Cd3SnS2Te2 (P4/mmm), at 2 GPa | DFT-LDA | DOS within ~0.2 eV of E_F: 0.209 states/eV per atom
PtCoNi2B2 (Fmm2), on the lattice of FeCoNi2B2 | rVV10 | DOS within ~0.2 eV of E_F: 0.600 states/eV per atom | spin polarization around the Fermi energy: -1.84 % | highest spin moment of any atom: 0.716 μB
MgAl2CGe (P3m1), -1.2% uniaxial strain along [0001] | DFT (PBE) | DOS within ~0.2 eV of E_F: 0.187 states/eV per atom | energy difference ΔE with respect to the unstrained lattice: 0.659 meV atom⁻¹ | σ (uniaxial, tension positive): -1.183 GPa
trigonal CV2 (P-3m1, no. 164) | DFT (PBEsol) | DOS within ~0.2 eV of E_F: 0.541 states/eV per atom | Fermi velocity averaged over the Fermi surface: 2.219 10⁵ m/s